Computed values

Compound; System; Method; Remark; Result
an N vacancy near the interface of Si2N2O on Si(001); 1.7 Å into the amorphous Si2N2O from interface 2, at a site bonded to 3 Si; HISS; "one site in one model; a nearby site is lower; a lower state of another sort isn't counted; the same calculation in HSE06 missed its lab check"; U_eff = E(q+1) + E(q−1) − 2E(q) at q = 0 0.51 eV
low-density amorphous InGaZnO₄ (5.24 g/cm³); Zn atom (bonded to 4 O at 1.93 to 2.02 Å) (the higher in coupling of 2 such), defect-free, quenched sample 8; HSE06 on r2SCAN geometries; "such values missed their lab check; a learned potential made the glass"; C_Q (e²qQ/h) of ⁶⁷Zn -17.8 MHz
Si-Si oxidation in the Si(SiH₃)₂(OH)-SiH₃ silicon cluster model by H₂O₂(aq); no further explicit waters, etchant at 1 mol/L, one-step oxidation; ωB97M-V/SMD//B3LYP-D4; "this method missed its lab check; a closed shell was kept, though an open one is lower; probably too high, as this functional overestimates saddles with a long O-O bond"; "gas-phase electronic energy component of the Gibbs free energy of activation at 25 °C 97.4 kJ/mol; continuum solvation contribution to ΔG‡ at 25 °C 10.4 kJ/mol; zero-point energy contribution to the Gibbs free energy of activation at 25 °C 1.0 kJ/mol; ΔH_therm contribution to ΔG‡(25 °C) -0.1 kJ/mol; entropic contribution (−TΔS‡) to the Gibbs free energy of activation at 25 °C 42.1 kJ/mol"
amorphous InGaZnO_x (In/Ga/Zn molar ratio 2/1/2); "In atom (bonded to 5 O; 3.70 Å from the defect) at interstitial H (charge +1; as a hydroxyl; nearest metals Ga at 2.3 Å, Ga at 2.5 Å, Zn at 2.7 Å, Ga at 3.3 Å and In at 3.3 Å)"; LAK on r2SCAN geometries; "such values missed their lab check, which had only other elements; a learned potential made the glass; includes a lasting rearrangement of the glass"; ¹¹⁵In NQCC (C_Q) -182 MHz
scandium- and fluorine-doped tetragonal Hf₀.₅Zr₀.₅O₂ (space group P42/nmc) with Sc on 6.25% of the cation sites and F on 3.12% of the anion sites; stress-free, one quasi-random Hf15Zr15Sc2O62F2 cell; r2SCAN+rVV10; -; "ECN(O) 3.3; average length of bonds to O 2.141 Å; ECN(F) 2.4; average length of bonds to F 2.165 Å"
gaseous PH2Ph; name: phenylphosphine; PBE0-D3(BJ)//ωB97X-D3(BJ); not checked against measurements; "ionisation energy (vertical) 9.07 eV; IP_ad 8.12 eV"
Si(CH₃)₂(OC(CH₃)(CHC(CH₃)(O))) adsorbed on the Mo(110) surface; -; r2SCAN+rVV10//rev-vdW-DF2; the same calculation in rev-vdW-DF2 missed its lab check; formation energy referenced to gas-phase CH₄, H₂O, SiH₄ and H₂ 2.16 eV
ion-pair production in the gas phase (e + GaCl(NH₂)₂ → Ga(NH₂)₂⁺ + Cl⁻ + e); -; CCSD(T)//ωB97X-D3(BJ); not checked against measurements; thermochemical threshold at 0 K 7.71 eV